Calculated properties

- 4H-silicon carbide, vacancy–vacancy complex (V_Si–V_Si), both on k sites of Si, spin moment 3 μB in charge state -1 and 4 μB in charge state -2: DD-r2SCAN (remark: the same atoms are lower as another defect; the spin is unsure; the pair isn't bound at some charges) total mass-weighted distortion ΔQ (-1/-2) 3.44 amu^½ Å, largest single-atom relaxation between charge states -1 and -2 0.47 Å
- diamond cubic Si (Fd-3m), Al on Si's site next to Au on Si's site, net spin 2 μB at charge 0 and 1 μB at charge -1: DFT-r2SCAN (remark: the spin is unsure) total mass-weighted distortion ΔQ (0/-1) 2.10 amu^½ Å, largest single-atom relaxation between charge states 0 and -1 0.11 Å
- monoclinic HfO2 (P21/c), Li on Hf's site, net spin 0 μB at charge -1 and 1 μB at charge -2, in a metastable form at charge -2: DFT-HSE06 (remark: one charge is never the lowest (negative U)) total mass-weighted distortion ΔQ (-1/-2) 6.91 amu^½ Å, largest single-atom relaxation between charge states -1 and -2 0.91 Å
- wurtzite GaN (P63mc), interstitial Ir, net spin 1 μB at charge +2 and 0 μB at charge +1: HISS (remark: one charge is never the lowest (negative U)) total mass-weighted distortion ΔQ (+2/+1) 1.57 amu^½ Å, largest single-atom relaxation between charge states +2 and +1 0.12 Å
- β-silicon nitride (P6_3/m, hexagonal), O–H complex (O_i–H_i), total magnetization (μB): 0 for q = +1, 1 for q = 0: HISS (remark: one charge is never the lowest (negative U)) total mass-weighted distortion ΔQ (+1/0) 2.60 amu^½ Å, largest single-atom relaxation between charge states +1 and 0 0.45 Å
- low quartz (silicon dioxide), Si monovacancy, net spin moment: 1 μB for charge -1, 0 μB for charge -2, metastable defect configuration for charge -1: DFT-HSE06 (remark: one charge is never the lowest (negative U)) total mass-weighted distortion ΔQ (-1/-2) 2.30 amu^½ Å, largest single-atom relaxation between charge states -1 and -2 0.24 Å
- monoclinic ZrO2 (P21/c), Te on O's site, on the O site with 4 Zr neighbours at a mean 2.21 Å, net spin 1 μB at charge +5 and 0 μB at charge +4, in a metastable form at charge +5: HISS (remark: it has rearranged away from the named sites; one charge is never the lowest (negative U); an unsure charge correction) total mass-weighted distortion ΔQ (+5/+4) 3.27 amu^½ Å, largest single-atom relaxation between charge states +5 and +4 0.21 Å